Calculated properties

compound & case & theory & remark & result \\
\hline
fluorinated bixbyite In2O3(111), with 10.1 F per nm² & surface O atom (bonded to 3 In; 1.4 Å below the surface's top heavy atom; one of 3 alike) & r²SCAN ΔSCF on r²SCAN+rVV10 geometries & its lab check passed, but had no case like this; one of several forms of this termination & oxygen 1s ionisation energy referred to the vacuum level and calibrated against one measured line 536.12 eV; O 1s chemical shift referenced to the substrate's own O 1s line 0.03 eV; O 1s initial-state shift vs. the substrate line -0.27 eV; final-state contribution to the O 1s core-level shift relative to the substrate peak 0.30 eV \\
clean Al(111) surface & O atom (in Cl3MoO; bonded to Mo) of the adsorbed product of the step MoOCl4 → MoOCl3* + Cl*, surface coverage 0.91 nm⁻² & RPBE ΔSCF on r²SCAN+rVV10 geometries & its lab check passed, but had no case like this; the product may have lower forms & O 1s core-electron binding energy (CEBE) from E$_F$ on a scale anchored to one measured line 530.02 eV \\
hydroxylated α-Al$_2$O$_3$(0001) (15.3 bridging OH/nm²) & O atom (in C10H14IrO4; bonded to C and Ir; O-C 1.28 Å, O-Ir 1.99 Å; one of 2 alike) of the adsorbed product of the step O-H* + Ir(acac)3 → O-Ir(acac)2* + Hacac, surface coverage 0.73 nm⁻² & PBEsol ΔSCF on r²SCAN+rVV10 geometries & its lab check passed, but had no case like this; the product may have lower forms & E$_B$(O 1s) (adsorbate-free surface E$_{vac}$ = 0, calibrated to one experimental line) 536.47 eV; O 1s chemical shift referenced to the substrate's own O 1s line 2.13 eV \\
pristine surface of amorphous InGaZnO$_4$ & surface O atom (bonded to 2 Ga, and to Al of the adsorbate; 0.4 Å below the adsorbate-free surface's top heavy atom) beside intact adsorbed AlMe2Cl, surface coverage 0.86 nm⁻² & r²SCAN ΔSCF on r²SCAN+rVV10 geometries & its lab check passed, but had no case like this; one small patch, and a learned potential made the glass; at best metastable, as a reacted form is lower & E$_B$(O 1s) (adsorbate-free surface E$_{vac}$ = 0, calibrated to one experimental line) 537.33 eV; O 1s chemical shift referenced to the substrate's own O 1s line 1.29 eV; O 1s initial-state shift vs. the substrate line 0.79 eV; final-state contribution to the O 1s core-level shift relative to the substrate peak 0.50 eV \\
bare IrO$_2$(110) surface & - & PBEsol ΔSCF on r²SCAN+rVV10 geometries & its lab check passed, but had no case like this; the thin slab distorts & E$_B$(O 1s) in the bulk (interior line, E$_F$ = 0, calibrated to one experimental peak) 530.59 eV \\
bare AlN(10-10) & O atom (bonded to H and C; donating an H bond to N) of intact adsorbed acetic acid, coverage 1.08 per nm² & PBEsol ΔSCF on r²SCAN+rVV10 geometries & its lab check passed, but had no case like this; at best metastable, as a reacted form is lower & E$_B$(O 1s) (adsorbate-free surface E$_{vac}$ = 0, calibrated to one experimental line) 536.37 eV \\
a-SiO$_2$ (4.1 OH/nm²) & surface O atom (bonded to Si, and to Al of the adsorbate; 0.4 Å below the adsorbate-free surface's top heavy atom) beside reacted Al(NMe2)3 (turned into C6H20AlN3 (with H2 from the slab, on O)), surface coverage 0.69 nm⁻² & r²SCAN ΔSCF on r²SCAN+rVV10 geometries & its lab check passed, but had no case like this; one small patch, and a learned potential made the glass; the surface is metastable, as it has a lower form; other products may be lower & E$_B$(O 1s) (adsorbate-free surface E$_{vac}$ = 0, calibrated to one experimental line) 537.30 eV; O 1s chemical shift referenced to the substrate's own O 1s line -0.91 eV; O 1s initial-state shift vs. the substrate line -0.80 eV; final-state contribution to the O 1s core-level shift relative to the substrate peak -0.11 eV \\
clean Ru(0001) surface & O atom (bonded to H and C, and to Ru of the surface) of intact adsorbed BuOH, surface coverage 0.99 nm⁻² & PBEsol ΔSCF on r²SCAN+rVV10 geometries & its lab check passed, but had no case like this & O 1s core-electron binding energy (CEBE) from E$_F$ on a scale anchored to one measured line 532.93 eV \\
bare TiN(100) surface & O atom (in C2F3O2; bonded to C, and to Ti of the surface; one of 2 alike) of reacted CF3COOH (split into C2F3O2 (on Ti) and H (on N)), surface coverage 0.86 nm⁻² & r²SCAN ΔSCF on r²SCAN+rVV10 geometries & its lab check passed, but had no case like this; other products may be lower & O 1s core-electron binding energy (CEBE) from E$_F$ on a scale anchored to one measured line 532.31 eV \\
W(110)/a-Al$_2$O$_3$/W(110) MIM structure with 6.2 added oxygen atoms per nm² & O atom (bonded to 1 Al at 1.80 Å and 2 W at 2.04 to 2.05 Å; 1.7 Å into the amorphous Al2O3 from the electrode's outer plane) in a stack & LAK ΔSCF on r²SCAN geometries & atoms' shifts narrowly missed their lab check; one small model of the interface; the stack has a lower, rebuilt form; the oxide's binding energies are probably too high & BE(O 1s) from the Fermi level after calibration against a single measured line 530.67 eV \\
β-Si3N4(0001) with 6.0 NH2 and 6.0 NH per nm² & O atom (in C6O6W; bonded to C; 5.8 Å above the adsorbate-free surface's top heavy atom) of reacted W(CO)6 (turned into C6H2NO6W (with NH2 from the slab, on Si)), coverage 0.67 per nm² & r²SCAN ΔSCF on r²SCAN+rVV10 geometries & its lab check passed, but had no case like this; other products may be lower & E$_B$(O 1s) (adsorbate-free surface E$_{vac}$ = 0, calibrated to one experimental line) 536.71 eV \\
amorphous HfO2 between W(110) electrodes with 6.2 more O per nm² & O atom (bonded to 3 Hf at 2.07 to 2.23 Å; 5.0 Å into the amorphous HfO2 from the electrode's outer plane) in a stack & LAK ΔSCF on r²SCAN geometries & atoms' shifts narrowly missed their lab check; one small model of the interface; the stack has a lower, rebuilt form; the oxide's binding energies are probably too high & BE(O 1s) from the Fermi level after calibration against a single measured line 531.01 eV \\
hydroxylated monoclinic HfO2(-111), with 2.3 terminal OH and 2.3 bridging OH per nm² & O atom (in C12H27HfO3; bonded to C and Hf) of the adsorbed product of the step O-H* + Hf(OtBu)4 → O-Hf(OtBu)3* + tBuOH, coverage 0.76 per nm² & r²SCAN ΔSCF on r²SCAN+rVV10 geometries & its lab check passed, but had no case like this; the product may have lower forms & E$_B$(O 1s) (adsorbate-free surface E$_{vac}$ = 0, calibrated to one experimental line) 536.17 eV; O 1s chemical shift referenced to the substrate's own O 1s line 0.97 eV; O 1s initial-state shift vs. the substrate line 0.32 eV; final-state contribution to the O 1s core-level shift relative to the substrate peak 0.65 eV \\
amorphous SiO2 between W(110) electrodes with 1.8 more O per nm² & O atom (bonded to 2 Si at 1.62 to 1.64 Å with an angle of 130°; 4.7 Å into the amorphous SiO2 from the electrode's outer plane) in a stack & r²SCAN ΔSCF & atoms' shifts narrowly missed their lab check; one small model of the interface; the stack has a lower, rebuilt form; the oxide's binding energies are probably too high & BE(O 1s) from the Fermi level after calibration against a single measured line 532.71 eV \\
hydroxyl-covered monoclinic ZrO$_2$($\bar{1}$11) with a bridging OH density of 4.5 × 10¹⁴ cm⁻² & surface O atom (bonded to H and Zr, and to Si of the adsorbate; donating an H bond to I; 0.7 Å above the adsorbate-free surface's top heavy atom) beside reacted SiH2I2 (split into SiH2 (on O and Zr), I (on Zr) and I (with no bond to the surface)), surface coverage 0.75 nm⁻² & HSE06 ΔSCF on r²SCAN+rVV10 geometries & its lab check passed, but had no case like this; other products may be lower & E$_B$(O 1s) (adsorbate-free surface E$_{vac}$ = 0, calibrated to one experimental line) 537.00 eV; O 1s chemical shift referenced to the substrate's own O 1s line 2.37 eV \\
Si(100)-(2×1) with one OH and one H coadsorbed on each dimer in a non-alternating arrangement along the row & O atom (in O3Ru; bonded to Ru, and to Si of the surface; accepting an H bond from O) of reacted RuO4 (split into O2Ru (on Si) and 2 × O (on Si)), surface coverage 0.85 nm⁻² & HSE06 ΔSCF on r²SCAN+rVV10 geometries & its lab check passed, but had no case like this; other products may be lower; less sure, as electrons probably drifted into a level that the hole pulls down & E$_B$(O 1s) (adsorbate-free surface E$_{vac}$ = 0, calibrated to one experimental line) 534.27 eV \\
amorphous HfO2 on amorphous SiO2 & mean line of the regular O atoms inside the amorphous HfO2 in a stack & r²SCAN ΔSCF on HSE06 geometries & one small model of the interface & O 1s core-level binding energy referenced to the a-HfO$_2$ VBM (calibrated against one experimental line) 528.27 eV \\
bare Pnma-NiSi(010) (shortest cell edge along b) & O atom (bonded to W, and to Si of the surface) of intact adsorbed WOCl4, surface coverage 0.89 nm⁻² & RPBE ΔSCF on r²SCAN+rVV10 geometries & its lab check passed, but had no case like this; the thin slab distorts; the surface is metastable, as it has a lower form; at best metastable, as a reacted form is lower & O 1s core-electron binding energy (CEBE) from E$_F$ on a scale anchored to one measured line 530.99 eV \\
amorphous HfO2 between TaN(001) electrodes with 4.8 more O per nm² & O atom (bonded to 2 Ta at 2.01 to 2.09 Å and 1 Hf at 2.14 Å; 1.7 Å into the amorphous HfO2 from the electrode's outer plane) in a stack & LAK ΔSCF on r²SCAN geometries & atoms' shifts narrowly missed their lab check; one small model of the interface; the stack has a lower, rebuilt form; the oxide's binding energies are probably too high & BE(O 1s) from the Fermi level after calibration against a single measured line 530.66 eV \\
Ru(0001)/a-SiO$_2$/Ru(0001) MIM structure with 1.1 added oxygen atoms per nm² & O atom (bonded to 2 Si at 1.61 to 1.62 Å with an angle of 146°; 2.5 Å from the defect's centre; 3.5 Å into the amorphous SiO2 from the electrode's outer plane) at F on O's site (2.4 Å into the amorphous SiO2 from the electrode's outer plane) in a stack & PBEsol ΔSCF on r²SCAN geometries & atoms' shifts narrowly missed their lab check; one small model of the interface; the oxide's binding energies are probably too high & BE(O 1s) from the Fermi level after calibration against a single measured line 532.75 eV \\
bare Rh(111) & O atom (in CO; bonded to C) of the adsorbed product of the step Ru(dmbd)(CO)3 → Ru(dmbd)(CO)2* + CO* (dmbd = 2,3-dimethylbutadiene), coverage 1.01 per nm² & PBEsol ΔSCF on r²SCAN+rVV10 geometries & its lab check passed, but had no case like this; the product may have lower forms & O 1s core-electron binding energy (CEBE) from E$_F$ on a scale anchored to one measured line 530.51 eV \\
Ir(111), with a quarter layer of O in fcc hollows (2×2) & surface O atom (bonded to Ir, and to C of the adsorbate; 0.7 Å above the adsorbate-free surface's top heavy atom) beside reacted Mo(CO)6 (split into C5MoO5 (on Ir and O) and CO (on Ir)), coverage 0.98 per nm² & RPBE ΔSCF on r²SCAN+rVV10 geometries & its lab check passed, but had no case like this; other products may be lower & O 1s core-electron binding energy (CEBE) from E$_F$ on a scale anchored to one measured line 530.80 eV \\
adsorbate-free β-Ga$_2$O$_3$(010) & O atom (in ClMoO2; bonded to Mo) of the adsorbed product of the step MoO2Cl2 → MoO2Cl* + Cl*, surface coverage 0.73 nm⁻² & HSE06 ΔSCF on r²SCAN+rVV10 geometries & its lab check passed, but had no case like this; the surface is metastable, as it has a lower form; the product may have lower forms; less sure, as electrons probably drifted into a level that the hole pulls down & E$_B$(O 1s) (adsorbate-free surface E$_{vac}$ = 0, calibrated to one experimental line) 537.54 eV; O 1s chemical shift referenced to the substrate's own O 1s line 1.25 eV \\
a-HfO$_2$ and a-SiO$_2$ between two TiN(001) electrodes (+1.7 O/nm²) & O atom (bonded to 3 Hf at 2.05 to 2.25 Å; 2.8 Å from the defect's centre; 4.3 Å into the amorphous HfO2 from the electrode's outer plane) at N on O's site (2.0 Å into the amorphous HfO2 from the electrode's outer plane) in a stack & r²SCAN ΔSCF & atoms' shifts narrowly missed their lab check; one small model of the interface; the oxide's binding energies are probably too high & BE(O 1s) from the Fermi level after calibration against a single measured line 531.24 eV \\